Computed values

We ran r²SCAN on Sc3Ge2Se3 (I4/mmm) and found that its magnetic moment is 0.00 μB/atom.

When the (10-10) surface of Se9S (P3_121) is calculated with r2SCAN+rVV10, the ionization potential is 5.39 eV.

When the (010) surface of SiTe (Cmc2_1) is calculated with r2SCAN+D4, the surface energy is 0.13 J/m2.

When V2Ba2TlCsO8 (P2_1) is calculated with r²SCAN, the volume is 17.9 Å³/atom.

When AlCu8Ni2 (I4/mmm) is calculated with r²SCAN, the volume is 11.4 Å³/atom.

We ran Boltzmann equation in r2SCAN+U on MoMg3Cu4O8 (R-3m) (temperature: 300, grain: 50) and found that its mean lattice thermal conductivity at 300 K by the Boltzmann equation in r2SCAN+U is 3.18 W/(m K), its lattice thermal conductivity in its worst direction at 300 K by the Boltzmann equation in r2SCAN+U is 2.93 W/(m K), its ratio of the best direction's lattice thermal conductivity to the worst's at 300 K by the Boltzmann equation in r2SCAN+U is 1.25, its mean width of the phonons, as a share of their frequency, at 300 K by the Boltzmann equation in r2SCAN+U is 5.48 % and its mean lattice thermal conductivity in r2SCAN+U at 300 K in grains of 50 nm is 2.8 W/(m K).

When LiTlMg6O8 (Fm-3m) is calculated with r²SCAN, the volume is 9.9 Å³/atom.

We ran r²SCAN on the (001) surface of TiAlYBaO6 (Pc) and found that its surface energy is 1.33 J/m2.

When HfBa6O8 (Fm-3m) is calculated with r²SCAN, the density is 6.02 g/cm³, the energy above competing phases is 67 meV/atom and the cohesive energy is 5.76 eV/atom.

When the (21-30) surface of Sn7Ga3Dy6 (P-6) is calculated with r²SCAN, the surface energy is 0.94 J/m2.

When Tl4Os7ThPr22 (P6_3mc) is calculated with r²SCAN, the lowest plasma frequency of any direction is 0.76 eV, the highest plasma frequency of any direction is 1.00 eV, the plasma frequency along a is 0.76 eV, the plasma frequency along b is 0.76 eV, the plasma frequency along c is 1.00 eV and the Fermi velocity is 0.94 10⁵ m/s.

When ZnLa2GeC6 (P-6m2) is calculated with GGA-PBEsol, the magnetic moment is 0.00 μB/atom.